Q: What does r2SCAN meta-GGA give for N on C's site next to a vacancy of Si in 3C-SiC [F-43m] (in its lowest form at each charge) (remark: the spin is unsure; not checked against measurements)?
A: The relaxation volume (charge state -1, electron reservoir at the VBM) is -0.3 Å³, the charge-state -1 relaxation volume, Fermi level pinned to the conduction band edge is 0.2 Å³, the ∂E^f/∂ε_biax, (001) plane, tensile ε > 0, q = -1, EF = VBM is 6 meV/%, the dE_f/dε for uniaxial stress ∥ [110] (ε > 0 in tension, q = -1, EF = E_VBM, min. over orientations) is -29 meV/% and the max. dE_f/dε over orientations (uniaxial stress ∥ [110], tensile ε > 0, q = -1, EF = E_VBM) is 35 meV/%.

Task: estimate the HSE06 hybrid DFT result for a Si interstitial (Si_i) in theta-aluminium oxide (lowest-energy structure on the migration pathway) (remark: not checked against measurements).
Answer: relaxation volume in charge state 0 19.1 Å³

Q: What does r2SCAN meta-GGA give for the Zn-Bi pair (ZnSi–BiSi) in Si (elemental silicon) (lowest-energy configuration for each charge state)?
A: The relaxation volume (charge state -1, electron reservoir at the VBM) is 16.0 Å³, the charge-state -1 relaxation volume, Fermi level pinned to the conduction band edge is 18.8 Å³, the ∂E^f/∂ε_biax, (001) plane, tensile ε > 0, q = -1, EF = VBM is -122 meV/%, the dE_f/dε for uniaxial stress ∥ [110] (ε > 0 in tension, q = -1, EF = E_VBM, min. over orientations) is -62 meV/% and the max. dE_f/dε over orientations (uniaxial stress ∥ [110], tensile ε > 0, q = -1, EF = E_VBM) is -53 meV/%.

Q: What does HSEsol give for the Li-Lu pair (Li_i–Lu_Hf) in monoclinic hafnium dioxide (lowest-energy configuration for each charge state) (remark: not checked against measurements)?
A: The relaxation volume (charge state +1, electron reservoir at the VBM) is 7.2 Å³ and the charge-state +1 relaxation volume, Fermi level pinned to the conduction band edge is 9.1 Å³.